Simulation summary

At the r2SCAN with HSE06 band edges level, Bi-site Sn (Sn_Bi) in russellite Bi2WO6 (site at 0.02 0.08 0, multiplicity 4, Wyckoff letter a) shows a PL FWHM (300 K, hole capture, initial charge -1) of 0.61 eV.